First-principles data

a-HfO2 slab with 6.7 surface OH per nm², reaction Hf(NMe2)4 → HfC8H24N4(H)* (in which the surface's O-H bond parts, with what it took from the surface in brackets; Hf(NMe2)4 = tetrakis(dimethylamido)hafnium) at a full inhibitor layer of HCOOH (bound by HCOOH + OH* → CHO2* + H2O; 6.7 per nm²), less one molecule per cell,, 1.19 nm² cell / r2SCAN+rVV10 (remark: not checked against measurements; one patch of a glass that a learned potential made) / ΔE_rxn (separated reactants → adsorbed products) -1.05 eV
Cu(111) (clean surface), reaction [C4H7O2]* + HfCl4 → Cl* + [C4H7O2]HfCl3* at a full inhibitor layer of butanoic acid (bound by nPrCOOH → C4H7O2* + ½ H2; 6.1 per nm²), 1.48 nm² cell, gas at 10 Pa / transition-state theory on r2SCAN+rVV10 (remark: not checked against measurements; from a constrained structure, not a true saddle; the product can fall back, so it assumes a further step that takes 1 s; the top may be a constrained point on the way into the layer; with estimated vibrations) / log10(r_net / s⁻¹) per site at 150 °C, competing reactions neglected -13.5 / log10(r_net / s⁻¹) per site at 250 °C, competing reactions neglected -13.1 / log10(r_net / s⁻¹) per site at 350 °C, competing reactions neglected -13.1